Calculations on WMoGe2Si2 [Amm2] with PET-OMAD-S (machine-learned potential) yield a mean atomic volume of 14.1 A^3/atom. Calculations on Tl2HI [No. 123] (pressurized to 1 GPa) with PBEsol yield a N(E) within ~0.2 eV of EF of 0.092 states/eV per atom.